Formula	System	Theory	Remark	Atoms-in-molecules (AIM) Bader charge of Hf [e]	Combined Bader charge of the ligands [e]	Outward displacement of the Hf atom [Å]	Smallest bond length linking the hafnium atom to the surface [Å]	CN of Hf to the surface (remaining bonds, excluding ligands)
Cl-terminated m-HfO2(-111) (9.2 Cl nm⁻²)	top Hf atom (originally bonded to 4 O and 3 Cl) carrying 3 I (the surface has 3 Cl fewer), 1.31 nm² surface cell	r²SCAN+rVV10	includes the strain of a crowded layer	2.29	-1.69	4.00	2.55	1